DFT results

We ran GGA-PBEsol on 15R-zinc(II) sulfide and found that its frequency of the lowest Γ-point optical mode (negative values denote imaginary frequencies) is 48.22 1/cm.
When SnW3Se4Te4 in No. 25 is calculated with r2SCAN+rVV10, the crystal density is 8.216 g/cm³, the mean NN distance is 2.624 angstrom, the a-axis lattice constant is 3.498 angstrom, the lattice constant b is 13.63 angstrom, the c is 6.346 angstrom and the mean bond length between the Sn site and its 6 nearest neighbours is 2.777 angstrom.
When Ta3W5 in Cmmm is calculated with GGA-PBEsol, the formation energy is -0.10 eV per atom.
When ZrSiO4 (zirconium orthosilicate) in No. 119 is calculated with HSE, the theoretical minimum vertical band gap is 6.410 eV.
When Al3Ru4Ge in No. 47 is calculated with HSE, the atomic volume is 13.1 Å³/atom.
When CuAu-ordered CuAlSe2 in P-4m2 (-0.8% uniaxial strain along [110]) is calculated with vdW-DF-cx (remark: without LO-TO splitting), the highest phonon wavenumber at q = 0 (without LO–TO splitting) is 374 1/cm.
We ran revPBE0 on half-Heusler PdTiGe (+1.5% biaxial strain in the (110) plane, other dimensions held) and found that its theoretical E_gap is 1.54 eV.
When PdRbCsH2 in No. 160 is calculated with N12, the atomic volume is 31.1 Å³/atom.